First-principles data

compound & case & functional & remark & ¹⁷O C_Q [MHz] \\
\hline
a-InGaZnO4 (cooling rate 3 K/ps) & O atom (bonded to 1 In, 1 Ga and 2 Zn at 1.82 to 2.31 Å), undefected host, quenched structure no. 5 & r²SCAN with semicore states & such values missed their lab check; a learned potential made the glass & 3.34 \\